Simulation summary

Calculations on Sc$_6$CrBi$_2$ (P$\bar{6}$2m, #189) with r²SCAN yield a density of states at the Fermi energy of 0.22 per eV per atom. With r2SCAN+rVV10, we obtain for In$_2$Sn$_2$Bi (I4/mmm, #139) a density of states at the Fermi energy of 0.46 per eV per atom. With r²SCAN, we obtain for Sr2Mg12Pt7 (P-6) a density of states at the Fermi energy of 0.33 per eV per atom. Calculations on NiTa4S8 (P63/mmc) with r²SCAN yield a density of states at the Fermi energy of 0.27 per eV per atom. Calculations on Y₄TeSeS₂ (P2/m, No. 10) with r²SCAN yield a density of states at the Fermi energy of 0.30 per eV per atom. Calculations on Rb$_2$TlCu$_2$Cl$_6$ (P$\bar{1}$, #2) with r2SCAN+U+rVV10 yield a density of states at the Fermi energy of 0.23 per eV per atom. With r²SCAN, we obtain for La$_3$YAl$_2$ (Pmc2$_1$, #26) a density of states at the Fermi energy of 0.96 per eV per atom. Calculations on Rh$_3$Pt$_5$ (Cmmm, #65) with r²SCAN yield a density of states at the Fermi energy of 1.56 per eV per atom. With r²SCAN, we obtain for Y$_2$FeIr$_3$ (R$\bar{3}$m, #166) a density of states at the Fermi energy of 0.49 per eV per atom. Calculations on CaInGa (P$\bar{6}$m2, #187) with r²SCAN yield a density of states at the Fermi energy of 0.10 per eV per atom. Calculations on CaRh4Ge6 (I-42m) with r²SCAN yield a density of states at the Fermi energy of 0.17 per eV per atom. With r²SCAN, we obtain for ZrMoAl (Amm2) a density of states at the Fermi energy of 0.85 per eV per atom. With r²SCAN, we obtain for Sc$_5$Ru$_4$Au (P4/mmm, #123) a density of states at the Fermi energy of 0.47 per eV per atom. With r²SCAN, we obtain for CaYPt$_2$P$_2$ (P$\bar{3}$m1, #164) a density of states at the Fermi energy of 0.17 per eV per atom. Calculations on SrCa$_2$Pd$_2$Pt$_7$ (R$\bar{3}$m, #166) with r²SCAN yield a density of states at the Fermi energy of 0.48 per eV per atom. Calculations on MoMn$_2$Co (Fm$\bar{3}$m, #225) with r²SCAN yield a density of states at the Fermi energy of 0.42 per eV per atom.